First-principles data

Ge(111)–H surface, band of the Ge-H stretch of GeH bonded to three Ge (one mode per cell) at the reacting site before the step AsH3(g) + H* → AsH2* + H2(g) (at a surface Ge atom), computational cell 1.2 nm² in area | DFT-PBEsol | harmonic wavenumber: 1984 cm-1
a-InGaO (In:Ga = 2:1), Ga atom (bonded to 4 O; 2.50 Å from the defect) at interstitial H (charge -1; as H on metal; nearest metals In at 1.9 Å, In at 1.9 Å, Ga at 2.5 Å, Ga at 2.6 Å and In at 3.2 Å) | DFT (r2SCAN) (remark: not checked against measurements; a learned potential made the glass; usually not the lowest form at this charge; includes a lasting rearrangement of the glass; without the cell's charged background, about 0.2 eV higher per unit of positive charge; with the core hole its sign may differ) | initial-state Ga 1s binding-energy shift (relative to its element's mean in the defect-free film): -0.03 eV | initial-state Ga 1s binding-energy shift (relative to the same atom without the defect): -0.17 eV
α-Al2O3 (space group R-3c), La on Al's site next to interstitial H, charge +1, C1 symmetry, local vibrational mode: the highest of 2, mainly a stretch of O-H | PBEsol at r2SCAN's lattice (remark: rough, as the stretch pulls hard on its neighbours) | harmonic wavenumber: 3061 cm-1
Zr vacancy in freestanding monolayer 1T-ZrSe2 | rev-vdW-DF2 (remark: such values missed their lab check) | transition level above valence band (+2/0): -0.40 eV | transition level below conduction band (+2/0): 0.86 eV | transition level relative to the vacuum level (+2/0): -6.16 eV | transition level above valence band (0/-2): 0.47 eV | transition level below conduction band (0/-2): -0.01 eV | transition level relative to the vacuum level (0/-2): -5.29 eV
an isolated pair of neutral O and Ni atoms, lowest electronic state found, relative to the separate atoms | scalar-relativistic ωB97M-V (remark: not checked against measurements) | interaction energy (0.125 Å apart): 10766.5 eV | interaction energy (0.15 Å apart): 7773.2 eV | interaction energy (0.2 Å apart): 4399.8 eV | interaction energy (0.25 Å apart): 2724.2 eV | interaction energy (0.3 Å apart): 1814.0 eV | interaction energy (0.35 Å apart): 1265.7 eV
vacant Si site on the Si-terminated (011) facet of RhSi (structure type MnP), unreconstructed surface, lowest-energy termination | RPBE (remark: not checked against measurements) | effective formation energy (against the bulk, stoichiometric crystal at 300 °C): 1.16 eV
substitutional hydrogen on an oxygen site, H_O, in amorphous indium gallium zinc oxide (In:Ga:Zn = 3:1:1), one H–Zn bond (1.63 Å) and one H–In bond (1.77 Å), first O neighbour of H at 2.36 Å, defect in the -1 charge state | DFT (r2SCAN) (remark: a learned potential made the glass; this method's wavenumbers just missed their lab check) | highest harmonic wavenumber of H: 2003 cm-1 | Bader charge of H: -0.45 e
PF3 adlayer on the Si-terminated IrSi(011) surface (axes b < a < c), slab area 1.57 × 10⁻¹⁴ cm² per cell | rev-vdW-DF2 (remark: not checked against measurements) | mean adsorption energy per adsorbate (negative if bound) (0.6 per nm²): -1.30 eV | mean adsorption energy per adsorbate (negative if bound) (1.3 per nm²): -1.31 eV | mean adsorption energy per adsorbate (negative if bound) (1.9 per nm²): -1.31 eV | mean adsorption energy per adsorbate (negative if bound) (2.5 per nm²): -1.31 eV | mean adsorption energy per adsorbate (negative if bound) (3.2 per nm²): -1.24 eV | mean adsorption energy per adsorbate (negative if bound) (3.8 per nm²): -1.19 eV
gas-phase reaction InH2(SMe) → InH2 + SMe | r2SCAN-D4//PBE0-D3(BJ) (remark: not checked against measurements) | bond dissociation enthalpy at 298 K: 292.6 kJ/mol
fluorinated rutile SnO2(110) (4.7 terminal F/nm², 4.7 bridging F/nm²) after replacement of 2.3 O/nm² with 2 F each, reaction O(surface) + F2(g) → 2 F(surface) + 1/2 O2(g), periodic surface cell, 1.29 nm² in area | RPBE//r2SCAN+rVV10 (remark: not checked against measurements; a rebuilt layer, which a real surface needn't reach; sensitive to the slab's thickness) | mean reaction energy (from zero up to this coverage): -3.28 eV
I-loss channel forming BH⁻ in DEA to gaseous BHI | r2SCAN-D4//ωB97X-D3(BJ) (remark: not checked against measurements) | thermochemical threshold energy at 0 K: 2.85 eV
baddeleyite-type hafnia, nickel on the hafnium site (Ni_Hf), charge +2, spin 1, about C1 symmetry, nucleus: Ni with 6 O at 1.84 to 2.01 Å, part of the defect, 1.94 Å from the atom with the most spin | r2SCAN on HSE06 geometries (remark: not checked against measurements; a lower, rearranged state exists) | quadrupole coupling eQVzz/h of ⁶¹Ni: 9.31 MHz
electron-induced cleavage of a free RuBr(CO)2 molecule into neutral RuBr(CO), the CO⁺ fragment ion and 2 outgoing electrons | CCSD(T)//ωB97X-D3(BJ) (remark: not checked against measurements; a ground state's spin is unsure) | thermochemical threshold energy at 0 K: 16.09 eV
gas-phase reaction of RhCl(CO)2 with HI giving the oxidative-addition product RhHClI(CO)2 | ωB97X-D3(BJ) | Hirshfeld charge on the Rh in the product: 0.29 e
polar orthorhombic (Pca21) Hf0.5Zr0.5O2 with Nb on 12.5% of the cation sites and N on 6.25% of the anion sites, stress-free, one quasi-random Hf14Zr14Nb4O60N4 cell | DFT (r2SCAN) (remark: not checked against measurements) | Hill bulk modulus: 209 GPa | Hill shear modulus: 111 GPa
aluminum (space group Fm-3m), oxygen hopping between interstitial positions, H2O and H2 partial pressures of 1 bar each, dilute-solution approximation, compound formation neglected | PBEsol + harmonic transition-state theory on rescaled r2SCAN geometries and vibrations (remark: the same calculation in r2SCAN missed its lab check on diffusivities; beyond the dilute limit, so only a formal value) | log10 of the permeability in atoms/(m s) (100 °C): 20.1 | log10 of the permeability in atoms/(m s) (400 °C): 20.5 | log10 of the permeability in atoms/(m s) (800 °C): 20.9
the reaction N2* → 2 N* on Al/Rh-terminated RhAl(110) | rev-vdW-DF2 (remark: not checked against measurements) | reaction energy (each species adsorbed separately): 0.64 eV
divanadium nitride (space group P-31m), vacancy-mediated tungsten diffusion, on the V sublattice, in a pair with one V vacancy | DFT (r2SCAN) | Bader charge of W (at the transition state): 0.42 e | magnetic moment of W (at the transition state): 0.04 μB | relaxation volume (at the transition state): -0.5 Å³ | shortest W-N distance (at the transition state): 2.00 Å | shortest W-V distance (at the transition state): 2.54 Å
amorphous form of InGaZnO4, Ga atom (bonded to 4 O and 1 H; to 5 O without the defect; 1.82 Å from the defect) at an O vacancy holding two H (charge 0; as two H on metals; the missing O was bonded to 1 In and 2 Ga; nearest metals Ga at 2.0 Å, Ga at 2.0 Å, In at 2.4 Å, Zn at 2.9 Å and Zn at 3.0 Å) | LAK on r2SCAN geometries (remark: such values missed their lab check; a learned potential made the glass) | quadrupole coupling C_Q of ⁷¹Ga: 15.8 MHz
bcc Mo(110) / D022 Al3Nb(112) junction, ordered bottom → top, 12:3 lateral supercell, strained ≤0.7%, close-packed directions in parallel | PBEsol + Landauer transport (remark: the same calculation in r2SCAN missed its lab check on sharp joins of pure metals; an idealized interface; sensitive to the cell, as the crystal has few channels) | specific resistance: 8.25 fΩ m² | mean electron reflection probability (incident from the lower Mo): 93.8 % | mean electron reflection probability (incident from the upper Al3Nb): 31.0 % | Landauer conductance per area: 0.07562 ×10¹⁵ S/m²
a-In–Ga–Zn–O with cation ratio In:Ga:Zn = 1:1:4, O atom (bonded to 4 Zn; 3.42 Å from the defect) at interstitial H (charge +1; as a hydroxyl; nearest metals Zn at 2.5 Å, Zn at 2.5 Å, Zn at 2.6 Å, Zn at 2.7 Å and Ga at 3.2 Å) | HSE06 on r2SCAN geometries (remark: such values missed their lab check; a learned potential made the glass) | quadrupole coupling C_Q of ¹⁷O: 2.57 MHz
wurtzite CoO(0001) with 5.7 bridging OH per nm² (a model of native cobalt oxide), reaction aniline → NHPh* + H* (by N-H scission), 1.40 nm² slab cell, gas phase at 10 Pa | transition-state theory on r2SCAN+rVV10 (remark: this method missed its lab check on sticking probabilities; a lower path may exist; includes a rearrangement of the surface; the product can fall back, so it assumes a further step that takes 1 s; with estimated vibrations) | log10 of the net rate per site in s⁻¹, ignoring competing reactions (150 °C): -5.6 | log10 of the net rate per site in s⁻¹, ignoring competing reactions (250 °C): -5.1 | log10 of the net rate per site in s⁻¹, ignoring competing reactions (350 °C): -6.4 | log10 of the net rate per site in s⁻¹, ignoring competing reactions (450 °C): -7.5
monoclinic Hf0.5Zr0.5O2, space group P21/c, with Si substituted on 3.12% of the cation sublattice, unstressed, disorder represented by a single Zr16Hf15SiO64 quasirandom cell | DFT-PBEsol (remark: not checked against measurements) | energy relative to the polar Pca21 phase: -53.5 meV per formula unit
H-terminated Si0.5Ge0.5(100)-(2×1) surface with one H per dimer atom, etch step H(g) → H (on its neighbour Si), with the surface's Ge-Si parted (the first reaction of H• near the Ge-Si back bond of (*Si)2GeH2; once the site has reacted with 1 H2), at a site where one Si atom starts bonded to Si at 2.36, Ge at 2.38, Ge at 2.39, Ge at 2.40 Å, 1.22 nm² cell | r2SCAN+rVV10 (remark: not checked against measurements; one random arrangement of the alloy) | reaction energy (from the separated reactants to the product): -1.02 eV